We ran HSE06@PBE on In₂GeSiO₇ (space group Cm) (-2% strain applied along the [100] axis) and found that its theoretical lowest direct band-gap energy E_dir is 4.365 eV.